DFT results

We ran GGA-PBEsol on perovskite (CaTiO₃)_8 containing 2 Ca-site Nd and 2 Ti-site Al (one special quasirandom structure, stress-free) (remark: not checked against measurements; the perovskite cell's tilts and polarity may come from its cation order) and found that its formation energy relative to 0.75 perovskite CaTiO₃ + 0.25 perovskite NdAlO₃ is 36.5 meV per formula unit.